We ran DD-PBE0 on HSE06 geometries on an Y-on-Al substitution in wurtzite aluminium nitride (P63mc, #186) (charge +1, spin 1/2, about Cs symmetry, nucleus: N with 4 Al at 1.85 to 1.91 Å, 2.78 Å from the atom with the most spin, mean of 2 alike) and found that its ¹⁴N isotropic hyperfine coupling constant is 2.88 MHz, its dipolar hyperfine coupling T of ¹⁴N (A∥ = A_iso + 2T) is 3.89 MHz, its ¹⁴N quadrupole coupling constant e²qQ/h is 0.20 MHz and its spin density integrated over the atom's Voronoi cell is 0.068 electrons.